Simulation summary

Formula  Space group  Functional  Result  measured
MnFeCo  #11  r²SCAN  volume 12.2 Å³ per atom  -
MgZr2N  #166  r²SCAN  bulk modulus 97 GPa  -
AcInN2  Pna21  HSE  net moment 0.00 μB per atom  -
RbHf4Zr2N7  #166  r²SCAN  energy of formation -1.75 eV per atom  -
Y4SiN4  #63  r²SCAN  density 5.47 g/cm³; energy above competing phases 123 meV/atom; cohesive energy 6.11 eV/atom; states at Fermi level 0.16 per eV per atom  -
CsKAuTeCl  Cmc21  r²SCAN  energy of formation -1.35 eV per atom  -
Mg24Zn7TiS32  Pm-3m  GGA-PBEsol  bulk modulus 81 GPa  -
ZrTaVIr3Sn2Bi  #8  r2SCAN, under hydrostatic pressure  bulk modulus under hydrostatic pressure 169 GPa  -
Al16O23  #1  HSE  calculated least direct gap 4.40 eV  -
LiNbO3-type zinc metastannate  -  r2SCANh  calculated least direct gap 3.00 eV; calculated band gap with spin-orbit coupling 2.99 eV; density 6.93 g/cm³; energy above competing phases 32 meV/atom  band gap = 3.4 eV
Sc3BiAs  #62  r²SCAN  calculated band gap 0.00 eV  -
KTlIn2Se4  #124  r2SCAN+rVV10  density 5.88 g/cm³; energy above competing phases 0 meV/atom; cohesive energy 3.31 eV/atom  -